Calculated properties

| Formula | Case | Method | Remark | Result |
|---|---|---|---|---|
| dangling bond on a Si atom back-bonded to three Si atoms, with H added, near the interface between HfO2 and Si(001) | 0.6 Å into the silicon from its upper (001) interface with HfO2 (interface 1) | HSE06 | one site in one model; a lower structure may be missing; this method missed its lab check | passivation energy relative to H2 molecules (negative if exothermic) with the Fermi level at Si midgap -1.02 eV |
| Ga dangling bond (backed by three As) with added H near the interface of Al2O3 on In0.5Ga0.5As(110) | depth 0.8 Å in In0.5Ga0.5As, interface 2 = lower (110) In0.5Ga0.5As face meeting Al2O3 | HSE06 | one site in one model; a lower structure may be missing; not checked against measurements | reaction energy ΔE of passivation by atom exchange with H2 molecules, for a Fermi level in the middle of the In0.5Ga0.5As band gap (ΔE < 0 if exothermic) 0.20 eV |
| near-interface O vacancy with 2 incorporated H atoms in an amorphous Al2O3/bixbyite In2O3(001) stack | 2.4 Å inside the bixbyite In2O3 layer, measured from interface 1 | HISS | one site in one model; the passivant doesn't stay bonded at the defect; a nearby site is lower; a lower state of another sort isn't counted; its depth differs with its charge; not checked against measurements | passivation energy (negative if exothermic) referenced to molecular H2, for EF at mid-gap in bixbyite In2O3 -2.47 eV |
| an O dangling bond (backed by one Si) with added H near the interface of SiO2 on Si(001) | 4.0 Å into the amorphous SiO2 from interface 1 | HISS | one site in one model; a lower structure may be missing; the same calculation in HSE06 missed its lab check | passivation energy relative to H2 molecules (negative if exothermic) with the Fermi level at Si midgap -1.97 eV |
| Ge dangling bond (backed by three Ge) with added H near the interface of nitrided GeO2 on Ge(001) | distance from interface 2 into the Ge: 0.9 Å | HISS | one site in one model; a lower structure may be missing; not checked against measurements | passivation energy relative to H2 molecules (negative if exothermic) with the Fermi level at Ge midgap -0.58 eV |
| an O vacancy with added H near the interface of amorphous Al2O3 on amorphous InGaZnO4 | 5.1 Å into the amorphous Al2O3 from interface 1 | HISS | one site in one model; a nearby site is lower; a lower state of another sort isn't counted; a lower structure may be missing; the passivant doesn't stay bonded at the defect; not checked against measurements | E_reaction (passivation, H2 reservoir) at EF = E_midgap of amorphous InGaZnO4, negative for exothermic -2.24 eV |
| Ga vacancy with added 3 H near the interface of amorphous SiO2 on amorphous InGaZnO4 (model 2) | 2.4 Å from interface 1 on the amorphous InGaZnO4 side | r2SCAN | one site in one model; includes a wider rearrangement of the stack; not checked against measurements | E_reaction (passivation, H2 reservoir) at EF = E_midgap of amorphous InGaZnO4, negative for exothermic -6.07 eV |
| Hf on In's site with added H near the interface of amorphous HfO2 on amorphous In3GaZn2O8 | 3.1 Å into the amorphous In3GaZn2O8 from interface 1 | r2SCAN | one site in one model; not checked against measurements | E_reaction (passivation, H2 reservoir) at EF = E_midgap of amorphous In3GaZn2O8, negative for exothermic -0.94 eV |
| titanium on the zinc site with added hydrogen near the interface of a-HfO2 on a-InGaZn4O7 | 2.0 Å from interface 1 on the amorphous InGaZn4O7 side | HISS | one site in one model; an unsure charge correction; not checked against measurements | E_reaction (passivation, H2 reservoir) at EF = E_midgap of amorphous InGaZn4O7, negative for exothermic -2.06 eV |
| oxygen-vacancy–hydrogen complex near the interface of an amorphous HfO2 film on amorphous In2O3 | 0.6 Å from interface 1 on the amorphous In2O3 side | HISS | one site in one model; a lower structure may be missing; the passivant doesn't stay bonded at the defect; includes a wider rearrangement of the stack; not checked against measurements | E_reaction (passivation, H2 reservoir) at EF = E_midgap of amorphous In2O3, negative for exothermic -3.44 eV |
| near-interfacial V_O defect containing 2 added H atoms, a-Al2O3 on a-InGaZn4O7 | 0.2 Å from interface 1 on the amorphous Al2O3 side | HISS | one site in one model; a nearby site is lower; a lower state of another sort isn't counted; a lower structure may be missing; the passivant doesn't stay bonded at the defect; not checked against measurements | E_reaction (passivation, H2 reservoir) at EF = E_midgap of amorphous InGaZn4O7, negative for exothermic -1.72 eV |
| an N dangling bond (backed by two Si) with added H near the interface of SiO2 on Si3N4 (model 2) | 0.9 Å into the amorphous Si3N4 from interface 2 | HISS | one site in one model; a lower structure may be missing; not checked against measurements | E_reaction (passivation, H2 reservoir) at EF = E_midgap of amorphous Si3N4, negative for exothermic -1.63 eV |
| Ga vacancy decorated with 3 H near the a-Al2O3/a-InGa3Zn2O8 heterointerface | 2.2 Å from interface 1 on the amorphous InGa3Zn2O8 side | HISS | one site in one model; includes a wider rearrangement of the stack; not checked against measurements | E_reaction (passivation, H2 reservoir) at EF = E_midgap of amorphous InGa3Zn2O8, negative for exothermic -6.83 eV |
| oxygen vacancy with 2 incorporated hydrogen atoms near the interface of monoclinic HfO2(001) on amorphous SiO2 | within monoclinic HfO2, 1.5 Å away from interface no. 1 | HSE06 | one site in one model; not checked against measurements | passivation reaction energy (negative if exothermic) exchanging atoms with H2 molecules (Fermi level at mid-gap of monoclinic HfO2) -1.59 eV |
| oxygen-vacancy–hydrogen complex near the interface of an amorphous Al2O3 film on amorphous In3GaZn2O8 | 2.6 Å from interface 1 on the amorphous In3GaZn2O8 side | HISS | one site in one model; the defect moves or rebonds away from this site; a lower structure may be missing; the passivant doesn't stay bonded at the defect; includes a wider rearrangement of the stack; its depth differs with its charge; not checked against measurements | E_reaction (passivation, H2 reservoir) at EF = E_midgap of amorphous In3GaZn2O8, negative for exothermic -2.57 eV |
| a Si vacancy with added 2 H near the interface of SiO2 on the polar faces of 4H-SiC | 3.2 Å into the 4H-SiC from interface 1, the Si face, (0001), of 4H-SiC against SiO2 | r2SCAN | one site in one model; not checked against measurements | passivation energy E_pass vs. H2 molecules at EF = Ev + Eg/2 of 4H-SiC (exothermic if negative) -3.59 eV |
| Si dangling bond (backed by two Si and one O) with added H near the interface of HfO2/SiO2 on Si(001) (model 2) | 0.6 Å into the silicon from its upper (001) interface with SiO2 (interface 1) | HISS | one site in one model; a lower structure may be missing; the same calculation in HSE06 missed its lab check | passivation energy relative to H2 molecules (negative if exothermic) with the Fermi level at Si midgap -1.45 eV |
| oxygen-vacancy–hydrogen complex near the interface of an amorphous HfO2 film on amorphous InGa3Zn2O8 | 0.1 Å from interface 2 on the amorphous HfO2 side | r2SCAN | one site in one model; the defect moves or rebonds away from this site; a lower structure may be missing; the passivant doesn't stay bonded at the defect; a nearby site is lower; a lower state of another sort isn't counted; not checked against measurements | E_reaction (passivation, H2 reservoir) at EF = E_midgap of amorphous InGa3Zn2O8, negative for exothermic -0.25 eV |
| Si2N2O/Si(001) | Si dangling bond (backed by three Si, a centre of the Pb family) with added H near the interface, distance from interface 1 into the Si: 0.9 Å | HSE06 | one site in one model; a lower structure may be missing; this method missed its lab check | passivation energy relative to H2 molecules (negative if exothermic) with the Fermi level at Si midgap -0.97 eV |
| tin on the gallium site with added hydrogen near the interface of a-HfO2 on a-InGaZnO4 | 2.9 Å from interface 1 on the amorphous InGaZnO4 side | HSE06 | one site in one model; not checked against measurements | E_reaction (passivation, H2 reservoir) at EF = E_midgap of amorphous InGaZnO4, negative for exothermic -1.90 eV |
| Si vacancy with added 2 H near the interface of HfO2/SiO2 on Si0.75Ge0.25(001) strained to Si | 3.1 Å deep in Si0.75Ge0.25, from interface 1 at its top (001) face bordering SiO2 | r2SCAN | one site in one model; the defect moves or rebonds away from this site; an unsure charge correction; not checked against measurements | reaction energy ΔE of passivation by atom exchange with H2 molecules, for a Fermi level in the middle of the Si0.75Ge0.25 band gap (ΔE < 0 if exothermic) 2.39 eV |
| Ge dangling bond (backed by two Si and one Ge) with added H near the interface of SiO2 on relaxed Si0.5Ge0.5(001) | Si0.5Ge0.5 side of interface 2, d = 0.5 Å | r2SCAN | one site in one model; a lower structure may be missing; the same calculation in HSE06 missed its lab check | reaction energy ΔE of passivation by atom exchange with H2 molecules, for a Fermi level in the middle of the Si0.5Ge0.5 band gap (ΔE < 0 if exothermic) -0.60 eV |
| N dangling bond (backed by three Ga) with added H near the interface of Al2SiO5 on GaN(0001) | distance from interface 2 1.2 Å, within GaN, (000-1) N-face in contact with Al2SiO5 | HISS | one site in one model; a lower structure may be missing; not checked against measurements | reaction energy ΔE of passivation by atom exchange with H2 molecules, for a Fermi level in the middle of the GaN band gap (ΔE < 0 if exothermic) -2.62 eV |
| dangling bond on twofold Al-coordinated O with H added near the interface between amorphous Al2O3 and a MoS2 monolayer | 1.2 Å from interface 1 on the amorphous Al2O3 side | HSE06+D3(BJ) | one site in one model; a lower structure may be missing; not checked against measurements | passivation reaction energy (negative if exothermic) exchanging atoms with H2 molecules (Fermi level at mid-gap of monolayer MoS2) -2.52 eV |
| an O vacancy with added 2 H near the interface of orthorhombic Hf0.5Zr0.5O2(100) on amorphous SiO2 | 0.3 Å into the orthorhombic Hf0.5Zr0.5O2 from interface 1 | HSE06 | one site in one model; the passivant doesn't stay bonded at the defect; not checked against measurements | passivation reaction energy (negative if exothermic) exchanging atoms with H2 molecules (Fermi level at mid-gap of orthorhombic Hf0.5Zr0.5O2) -0.45 eV |
| In dangling bond (backed by two P and one O) with added H near the interface of Al2O3 on In-terminated InP(001) | d = 0.4 Å into InP, measured from interface 1 (Al2O3 on the upper, cation-terminated (001) face of InP) | HISS | one site in one model; includes a wider rearrangement of the stack; a lower structure may be missing; not checked against measurements | reaction energy ΔE of passivation by atom exchange with H2 molecules, for a Fermi level in the middle of the InP band gap (ΔE < 0 if exothermic) 0.05 eV |
| N dangling bond (backed by three Ga) with added H near the interface of Al2O3 on GaN(0001) | distance from interface 2 1.3 Å, within GaN, (000-1) N-face in contact with Al2O3 | HISS | one site in one model; a lower structure may be missing; not checked against measurements | reaction energy ΔE of passivation by atom exchange with H2 molecules, for a Fermi level in the middle of the GaN band gap (ΔE < 0 if exothermic) -2.51 eV |
| a Si dangling bond (backed by three Si) with added H near the interface of Al2O3 on Si(001) | 0.9 Å into the Si from interface 1, the upper (001) face of Si against Al2O3 | HISS | one site in one model; a lower structure may be missing; the same calculation in HSE06 missed its lab check | passivation energy relative to H2 molecules (negative if exothermic) with the Fermi level at Si midgap -0.98 eV |
| N dangling bond (backed by three Ga) with added H near the interface of SiO2 on the polar faces of GaN | distance from interface 2 1.1 Å, within GaN, (000-1) N-face in contact with SiO2 | r2SCAN | one site in one model; a lower structure may be missing; not checked against measurements | reaction energy ΔE of passivation by atom exchange with H2 molecules, for a Fermi level in the middle of the GaN band gap (ΔE < 0 if exothermic) -2.58 eV |
| oxygen-vacancy–hydrogen complex near the interface of an amorphous Al2O3 film on amorphous SiO2 | 0.6 Å from interface 1 on the amorphous Al2O3 side | r2SCAN | one site in one model; includes a wider rearrangement of the stack; not checked against measurements | E_reaction (passivation, H2 reservoir) at EF = E_midgap of amorphous Al2O3, negative for exothermic -1.91 eV |